{"formula": "Sn₃PbO₄", "case": "atomically thin sheet, +1.2% uniaxial strain along a shortest lattice vector", "xc": "PET-OMat-S+D3(BJ) (machine-learned potential)", "energy relative to the unstrained cell [meV/atom]": 0.208, "uniaxial stress, positive in tension [N/m]": 0.138}
{"formula": "B2 ZrCu", "case": "+2% biaxial strain in the (111) plane, other dimensions held", "xc": "PET-MAD-S 1.6 (machine-learned potential)", "energy relative to the unstrained cell [meV/atom]": 10.16, "mean in-plane stress, positive in tension [GPa]": 4.558}